Calculated properties

cubic yttrium(III) oxide, Ge atom occupying an Y lattice site, charge 0, spin 1/2, on the Y site with 6 O at a mean 2.28 Å, about C3 symmetry, nucleus: Y with 6 O at 2.18 to 2.36 Å, 4.22 Å from the atom with the most spin, mean of 3 alike
functional: HSE06
remark: this charge is never the stable one; the isotropic part lacks core polarization
⁸⁹Y Fermi contact coupling a_iso: -0.34 MHz
anisotropic ⁸⁹Y hyperfine parameter b (A∥ = a + 2b): -0.09 MHz

the reaction SiH3CH3* → SiH2CH3* + H* on Co/Si-terminated CoSi(100) precovered with 3.2 Me-amd per nm², 1.56 nm² cell, Me-amd: N,N'-dimethylacetamidinate
functional: harmonic transition-state theory on r2SCAN+rVV10//rev-vdW-DF2
remark: the same calculation in rev-vdW-DF2 missed its lab check on clean surfaces' barriers; it may split as it lands; the layer has a lower arrangement that the search missed; the slab's lower magnetic state isn't used
200 °C forward rate constant, log10(k/s⁻¹): 5.7
300 °C forward rate constant, log10(k/s⁻¹): 6.9
400 °C forward rate constant, log10(k/s⁻¹): 7.8

ferroelectric lithium tantalate (R3c), P atom occupying a Li lattice site, chemical potentials referenced to the elemental phases
functional: HSE06
remark: not checked against measurements
formation energy with the Fermi level at midgap: 0.49 eV

zinc-blende CdTe (F-43m), P on Te's site next to interstitial H, charge 0, C3v symmetry, local vibrational mode: the 3rd highest of 4, 2-fold degenerate
functional: HSE06 at r2SCAN's lattice
remark: the structure may be metastable in r2SCAN
harmonic vibrational frequency (64-site supercell, single k-point): 289 cm^-1

α-cristobalite SiO2(101) surface with 4.9 single silanol groups per nm², C atom (in C5H7CuO2; bonded to H and 2 C) of the adsorbed product of the step O-H* + Cu(acac)2 → O-Cu(acac)* + Hacac, adsorbate coverage of 0.61 per nm²
functional: r2SCAN ΔSCF on r2SCAN+rVV10 geometries
remark: its lab check passed, but had no case like this; the product may have lower forms
EB(C 1s) (adsorbate-free surface E_vac = 0, calibrated to one experimental line): 290.22 eV

H_i near the Al2SiO5/GaN(0001) interface, 2.5 Å into the amorphous Al2SiO5 from interface 1, the Ga face, (0001), of GaN against Al2SiO5, bonded to 1 O at charge +1, bonded to 1 Al + 1 Si at charge -1
functional: TASK
remark: one site in one model; includes a wider rearrangement of the stack; the same calculation in HSE06 missed its lab check
U_eff = E(q+1) + E(q−1) − 2E(q) at q = 0: -4.31 eV

amorphous In-Zn mixed oxide with a molar In-to-Zn ratio of 2:1, O atom (bonded to 3 In and 1 Zn; 3.45 Å from the defect) at interstitial H (charge +1; as a hydroxyl; nearest metals Zn at 2.4 Å, Zn at 2.5 Å, Zn at 2.5 Å, In at 2.8 Å and Zn at 2.9 Å)
functional: LAK on r2SCAN geometries
remark: such values missed their lab check; a learned potential made the glass; the sign means little, as η is near 1
¹⁷O quadrupole coupling constant (C_Q): -2.69 MHz

amorphous In-Ga-Zn oxide (In:Ga:Zn = 1:2:1), Zn atom (bonded to 4 O at 1.91 to 2.18 Å), defect-free, quenched sample 8
functional: r²SCAN
remark: such values missed their lab check; a learned potential made the glass
⁶⁷Zn C_Q: 32.3 MHz
asymmetry parameter η of the electric field gradient tensor: 0.17

silicon-I, defect pair of a Si interstitial and substitutional Bi, net spin moment: 0 μB for charge +3, 1 μB for charge +2
functional: DD-r2SCAN
remark: one charge is never the lowest (negative U); the pair isn't bound at some charges; such values missed their lab check
vertical emission energy for radiative capture of an electron by the defect in charge state +3: 0.71 eV
optical ionization energy (vertical) for hole detrapping from charge +3: 0.44 eV

H_i near the a-Al2O3/1L-WSe2 interface, 0.4 Å on the monolayer WSe2 side of interface 2, bonded to 1 oxygen at charge +1 but to 2 aluminum at charge -1
functional: r2SCAN+rVV10
remark: one site in one model; one charge is only metastable; its depth differs with its charge; the same calculation in HSE06 missed its lab check
thermodynamic charge transition level ε(+1/0) relative to the valence band maximum of monolayer WSe2: 2.20 eV
thermodynamic charge transition level ε(0/-1) relative to the valence band maximum of monolayer WSe2: -0.18 eV

Nb2N (P-31m), Ga on N's site, the lowest of the inequivalent sites, rich limits set by the pure elements or spontaneous vacancies, ignoring other compounds
functional: PBEsol on r2SCAN geometries
remark: not checked against measurements
defect formation energy of dissolved Ga, Nb-rich chemical potentials, bulk Ga reference: 2.96 eV
defect formation energy of dissolved Ga, N-rich chemical potentials, bulk Ga reference: 6.18 eV

wet-etch step in which aqueous F⁻ breaks the Ti-N bond of TiF3-NHTi(OH)3 (a surface cluster model of surface-oxidized titanium nitride), explicit solvation by 3 further H2O, 1 mol dm⁻³ etchant, mechanism in which the metal first coordinates the new ligand
functional: r2SCAN-D4/SMD//B3LYP-D4
remark: this method missed its lab check; the change with temperature is unreliable; the metal has fewer neighbors than in many solids, so may react far more easily than its film; the metal may hold too few waters; ωB97M-V's barriers on metals are below measured ones; forms with a further bridge, which can be much lower, were left out
log10 k (Eyring, per bond, k in s⁻¹, 80 °C, 1 M etchant): 9.2

perovskite SrZrO3 supercell of 8 formula units with 1 Zr replaced by Al and 1 H added interstitially, lowest-energy config. found, stress = 0, SG P1, pseudocubic a ≤ b ≤ c
functional: GGA-PBEsol
remark: not checked against measurements; includes local shifts around the defects
average polar displacement of Zr along a: 0.014 Å
mean Zr polar displacement ⟨ub⟩: 0.004 Å
average c-axis polar displacement of zirconium atoms: 0.005 Å

isolated Mo adatom on Cu(100) whose top layer contains Cr at a fraction of 1/4
functional: transition-state theory on PBEsol
remark: not checked against measurements; the search for paths was incomplete; a lower route may have been missed; a saddle lies slightly off the traced path; functionals disagree on its spin; the added element's arrangement is assumed
single-path hopping rate in the second most favourable direction at 25 °C: 8.3e-15 s⁻¹
single-path hopping rate in the second most favourable direction at 100 °C: 2e-09 s⁻¹
single-path hopping rate in the second most favourable direction at 250 °C: 0.0029 s⁻¹
single-path hopping rate in the second most favourable direction at 400 °C: 7.4 s⁻¹

α-AlF3(01-12) at its sixfold-coordinated site, reaction Al(CH3COO)* + 2 F* → Al vacancy + AlF2(CH3COO)(g) at a top Al atom (originally bonded to 6 F), 1.92 nm² supercell
functional: r2SCAN+rVV10
remark: not checked against measurements
energy change on desorption of the etch product: 6.52 eV

fluorinated rutile GeO2(110) (5.6 terminal F/nm², 5.6 bridging F/nm²) after replacement of 0.9 O/nm² with 2 F each, 1.07 nm² supercell
functional: r2SCAN+rVV10
remark: a rebuilt layer, which a real surface needn't reach; sensitive to the slab's thickness
mean QTAIM (Bader) atomic charge in the starting surface, surface Ge subsequently bonded to 1 added F: 2.64 e
mean net atomic charge (Bader) after modification, surface Ge with 1 added F neighbors: 2.66 e
starting mean length of the surviving Ge–O back bonds at surface Ge to which 1 added F will be bonded: 1.922 Å
⟨d(Ge–O)⟩ of the intact back bonds after modification for surface Ge bonded to 1 of the added F atoms: 1.899 Å